formula  space group  system  theory  remark  result
D03 Fe3Ga  -  substitutional Si impurity at the Fe site (Si_Fe) (next to 8 Fe), 4.17% Si  PBEsol+DMFT  -  largest long-lived d-shell local moment in the paramagnetic state 2.266 μ_B; maximum equal-time d-shell moment 2.571 μ_B
Cs1 Mn1 Te2  P-1  neutral missing Te atom (v_Te) (3-fold site), 32-atom cell  PBEsol+DMFT  -  largest long-lived d-shell local moment in the paramagnetic state 4.749 μ_B; maximum equal-time d-shell moment 4.775 μ_B
Ni2 P3 Zr2  P-1  substitutional Al impurity at the Ni site (Al_Ni) (site 1 of 2), 1 in 8  PBEsol+DMFT  -  largest long-lived d-shell local moment in the paramagnetic state 0.049 μ_B; maximum equal-time d-shell moment 0.996 μ_B
In2 N1 Ni6  Fm-3m  (1 1 1) face, 8.7 Å film  PBEsol+DMFT  -  largest long-lived d-shell local moment in the paramagnetic state 0.120 μ_B; maximum equal-time d-shell moment 1.046 μ_B; mass enhancement m*/m 1.592
Cr2Hf2C3  C2/m  (001) surface, 9.7 Å film  PBEsol+DMFT  -  largest long-lived d-shell local moment in the paramagnetic state 1.204 μ_B; maximum equal-time d-shell moment 2.211 μ_B
chalcopyrite cadmium tin phosphide  I-42d  substitutional Mo impurity at the Cd site (Mo_Cd), 1 in 8  PBEsol+DMFT  -  largest long-lived d-shell local moment in the paramagnetic state 0.268 μ_B; maximum equal-time d-shell moment 1.663 μ_B
Mo3 Re1 S4 Se4  Pmm2  -  PBEsol+DMFT  -  largest long-lived d-shell local moment in the paramagnetic state 0.117 μ_B; maximum equal-time d-shell moment 1.743 μ_B
niobium monoxide (NbO)  Pm-3m  substitutional Li impurity at the Nb site (Li_Nb), 16.7% Li  PBEsol+DMFT  -  largest long-lived d-shell local moment in the paramagnetic state 0.121 μ_B; maximum equal-time d-shell moment 1.576 μ_B
cubic perovskite strontium nickelate  -  -  PBEsol+DMFT  -  largest long-lived d-shell local moment in the paramagnetic state 0.086 μ_B; maximum equal-time d-shell moment 1.208 μ_B
TiAl3-type VPd3  -  -  PBEsol+DMFT  -  largest long-lived d-shell local moment in the paramagnetic state 1.072 μ_B; maximum equal-time d-shell moment 2.210 μ_B
Cr2 Ga4 Sc1  I4/mmm  (1 0 1) face, 11.8 Å film  PBEsol+DMFT  doubtful: the result may owe much to the strain of another method's geometry  largest long-lived d-shell local moment in the paramagnetic state 3.863 μ_B; maximum equal-time d-shell moment 4.037 μ_B
Co4 Rh3 Ti1  Pmm2  -  PBEsol+DMFT  -  largest long-lived d-shell local moment in the paramagnetic state 0.989 μ_B; maximum equal-time d-shell moment 1.697 μ_B; mass enhancement m*/m 1.935
corundum-type indium sulfide  -  substitutional Pd impurity at the In site (Pd_In), 6.25% Pd  PBEsol+DMFT  -  largest long-lived d-shell local moment in the paramagnetic state 0.352 μ_B; maximum equal-time d-shell moment 0.954 μ_B
CoAl5  I4/mcm  -  PBEsol+DMFT  -  largest long-lived d-shell local moment in the paramagnetic state 0.035 μ_B; maximum equal-time d-shell moment 1.320 μ_B
HNiOF  R3m  neutral O vacancy, 28-atom cell  PBEsol+DMFT  -  largest long-lived d-shell local moment in the paramagnetic state 1.906 μ_B; maximum equal-time d-shell moment 1.930 μ_B
Ni2AuInSb  P3m1  -  PBEsol+DMFT  -  largest long-lived d-shell local moment in the paramagnetic state 0.070 μ_B; maximum equal-time d-shell moment 0.958 μ_B